DFT results

[r2SCAN meta-GGA] CaAsP in Pm, absolute temperature 600 K: phonon thermal conductivity = 2.1 W/(m K), k_L (no isotope scattering) = 2.1 W/(m K), κ_ph with boundary scattering for 100 nm grains = 1.7 W/(m K), thermal diffusivity of the lattice = 1.1 mm²/s, constant-volume heat capacity = 1.87 MJ/(m³ K), anharmonic linewidth/frequency (heat-capacity-weighted, %) = 3.7
[r2SCAN meta-GGA] Ca3Si2O7 in Ima2: powder SHG coefficient = 0.21 pm/V, maximum SHG coefficient d for parallel pump and harmonic polarizations = 0.46 pm/V, Miller δ = 0.036 pm/V